First-principles data

Experiment gives Ba2OTe (P4/nmm) an optical gap of 3.0 eV (approximate value). When Ba₂OTe [P4/nmm, no. 129] is calculated with GW (G₀W₀@HSE06), the computed band gap is 3.5 eV. When BBe₂MgO₁₂P₃ [C2, no. 5] is calculated with HSE06, the computed band gap is 8.0 eV. We ran HSE06 on BaSb₂Zn [Imm2, no. 44] and found that its computed band gap is 0.0 eV. When Rb2AgVSe4 [Fddd] (no spin) is calculated with r²SCAN+rVV10, the computed band gap is 1.3 eV.